CsGaP (C2/m, monoclinic) was studied in r2SCAN meta-GGA, where its formation energy from the elements equals -0.49 eV per atom.